DFT results

Q: What does DFT-HSE06 give for tetragonal GeSiC(100) surface (space group I-4m2, #119) (thickness t = 5.0 Å) (remark: doubtful)?
A: The density of states within about 0.2 eV of the Fermi energy is 0.194 states/eV per atom.

Task: estimate the DFT-r2SCAN result for tetragonal Ba2SnBi2(100) surface (space group P4/mbm, #127) (thickness t = 16.8 Å).
Answer: density of states within about 0.2 eV of the Fermi energy 0.356 states/eV per atom

Q: What does DFT-r2SCAN give for orthorhombic Ca2Pd3 (space group Cmce, #64)?
A: The density of states within about 0.2 eV of the Fermi energy is 0.269 states/eV per atom.

Task: estimate the DFT-HSE06 result for the (101) surface of Ta5Mo4Pt (space group P4/mmm) (6.3 Å film) (remark: doubtful).
Answer: density of states within about 0.2 eV of the Fermi energy 0.557 states/eV per atom

Q: What does PBEsol+SOC give for NaCl-type americium phosphide(001) surface (thickness t = 11.2 Å)?
A: The density of states within about 0.2 eV of the Fermi energy is 2.105 states/eV per atom, the largest local spin magnetic moment μ_spin is 5.755 Bohr magnetons and the magnitude of the largest atomic orbital magnetic moment is 1.123 Bohr magnetons.

Q: What does DFT-HSE06 give for tetragonal ordered Ta0.5Nb2.5W(100) surface (space group I4/mmm, #139) (thickness t = 6.9 Å)?
A: The density of states within about 0.2 eV of the Fermi energy is 0.895 states/eV per atom.

Task: estimate the DFT-HSE06 result for Nb2CuC MAX phase(11-20) surface (thickness t = 4.7 Å).
Answer: density of states within about 0.2 eV of the Fermi energy 0.538 states/eV per atom

Task: estimate the DFT (LDA) result for trigonal AuCuSn2(10-10) surface (space group P-3m1, #164) (thickness t = 7.3 Å).
Answer: density of states within about 0.2 eV of the Fermi energy 0.538 states/eV per atom

Q: What does DFT-PBEsol give for tetragonal Ti2WSi2(101) surface (space group P4/mbm, #127) (thickness t = 10.6 Å)?
A: The density of states within about 0.2 eV of the Fermi energy is 0.563 states/eV per atom.

Q: What does r2SCAN+rVV10 give for the (110) surface of Fe2Al (space group I41/amd) (5.0 Å film)?
A: The density of states within about 0.2 eV of the Fermi energy is 0.520 states/eV per atom, the spin polarization near the Fermi level is -42.41 % and the largest local spin magnetic moment μ_spin is 2.965 Bohr magnetons.

Q: What does DFT (LDA) give for orthorhombic Mg8Pt2Bi3(110) surface (space group Cmmm, #65) (thickness t = 15.3 Å)?
A: The density of states within about 0.2 eV of the Fermi energy is 0.373 states/eV per atom.

Task: estimate the BEEF-vdW result for hexagonal Ti4AuAsN2 (space group P-6m2, #187).
Answer: density of states within about 0.2 eV of the Fermi energy 0.487 states/eV per atom

Q: What does DFT-HSE06 give for tetragonal Hf2RuSi2(100) surface (space group P4/mbm, #127) (thickness t = 9.4 Å)?
A: The density of states within about 0.2 eV of the Fermi energy is 0.432 states/eV per atom.

Q: What does DFT-r2SCAN give for tetragonal CaMn4Ge6(001) surface (space group I-42m, #121) (thickness t = 4.4 Å)?
A: The density of states within about 0.2 eV of the Fermi energy is 0.691 states/eV per atom, the spin polarization near the Fermi level is 1.90 % and the largest local spin magnetic moment μ_spin is 4.002 Bohr magnetons.

Task: estimate the DFT-r2SCAN result for cubic ScPtAgZn(110) surface (space group F-43m, #216) (thickness t = 11.3 Å).
Answer: density of states within about 0.2 eV of the Fermi energy 0.434 states/eV per atom

Task: estimate the DFT-r2SCAN result for tetragonal Fe2CoB2(101) surface (space group P4/mbm, #127) (thickness t = 7.6 Å).
Answer: density of states within about 0.2 eV of the Fermi energy 0.546 states/eV per atom, spin polarization near the Fermi level -34.82 % and largest local spin magnetic moment μ_spin 2.893 Bohr magnetons

Q: What does DFT-HSE06 give for the (010) surface of ScHf2NiCu2Al3 (space group Amm2) (22.3 Å film)?
A: The density of states within about 0.2 eV of the Fermi energy is 0.457 states/eV per atom.

Task: estimate the DFT-PBEsol result for a (001) film of MnAsSe (thickness t ≈ 8 Å (ordered-cell indices), Bi substitution at the outermost As sites).
Answer: density of states within about 0.2 eV of the Fermi energy 0.396 states/eV per atom, spin polarization near the Fermi level 8.57 % and largest local spin magnetic moment μ_spin 3.025 Bohr magnetons

Q: What does DFT-r2SCAN give for the (010) surface of W2Mo2Co (space group Cm) (7.8 Å film)?
A: The density of states within about 0.2 eV of the Fermi energy is 0.893 states/eV per atom, the spin polarization near the Fermi level is -1.29 % and the largest local spin magnetic moment μ_spin is 1.858 Bohr magnetons.

Task: estimate the DFT-r2SCAN result for monoclinic ZrVS4(010) surface (space group Pc, #7) (thickness t = 12.0 Å).
Answer: density of states within about 0.2 eV of the Fermi energy 0.208 states/eV per atom, spin polarization near the Fermi level 100 % and largest local spin magnetic moment μ_spin 1.591 Bohr magnetons

Task: estimate the DFT-PBEsol result for tetragonal MgLaSn (space group I4/mmm, #139).
Answer: density of states within about 0.2 eV of the Fermi energy 0.536 states/eV per atom, GH 34.21 GPa, aggregate Young's modulus Y (VRH) 84.90 GPa, C11 98.07 GPa, C12 50.05 GPa and C13 20.96 GPa

Q: What does DFT-PBEsol give for the (101) surface of Zr4CuAs (space group P4/mcc) (6.2 Å film)?
A: The density of states within about 0.2 eV of the Fermi energy is 1.272 states/eV per atom.

Task: estimate the DFT-r2SCAN result for tetragonal YbNi2P2(100) surface (space group I4/mmm, #139) (thickness t = 9.6 Å) (remark: doubtful).
Answer: density of states within about 0.2 eV of the Fermi energy 1.216 states/eV per atom

Task: estimate the r2SCAN+D3(BJ) result for tetragonal Y5Te(110) surface (space group P4/mmm, #123) (thickness t = 10.7 Å).
Answer: density of states within about 0.2 eV of the Fermi energy 1.460 states/eV per atom